Computed values

Y2ScAlO6 (space group P-6m2), at 6 GPa
functional: GGA-PBEsol
average volume per atom: 12 Å³/atom

Ag<sub>3</sub>AsO<sub>3</sub> (space group R3c, #161), +1% biaxial strain parallel to (0001)
functional: SevenNet-0 (machine-learned potential)
strain energy: 0.700 meV atom⁻¹
avg. in-plane stress (+ = tension): 0.763 GPa

SnGeO<sub>2</sub>, two-dimensional structure
functional: HSEsol
calculated E<sub>gap</sub>: 3.8 eV

columbium carbide (NbC) (space group P6<sub>3</sub>/mmc, #194)
functional: GGA-PBEsol
formation energy: -0.5 eV per atom
measured: NbC (Fm-3m): formation enthalpy = -0.7291 eV/atom (298 K)

HfZrGe2O8 (space group I-4m2)
functional: GGA-PBEsol
density ρ: 6.443 g/cm3
mean nearest-neighbor separation: 1.812 Å
lattice parameter a: 6.688 Å
cell parameter along the c axis: 6.257 Å
mean distance d<sub>avg</sub> of the 4 nearest atoms from the Ge site: 1.751 Å

gallium sesquioxide (Ga<sub>2</sub>O<sub>3</sub>) (space group R-3, #148)
functional: GGA-PBEsol
min. optical phonon freq. at Γ (imag. as negative): 131.9 cm^-1
average high-frequency dielectric constant: 4.190
static refractive index n(0) averaged over directions: 2.047
refractive index difference n<sub>e</sub> − n<sub>o</sub>: -0.093
measured: Ga2O3 (β, C2/m): electronic permittivity = 3.6, refractive index = 1.89

yttrium monoaluminate (YAlO<sub>3</sub>) (space group R32, #155)
functional: MACE-MPA-0 (machine-learned potential)
second-order elastic constant C<sub>44</sub>: 68.88 GPa

BaCa2Bi2 (space group P-3m1)
functional: RPBE
calculated minimum direct energy gap: 1.468 eV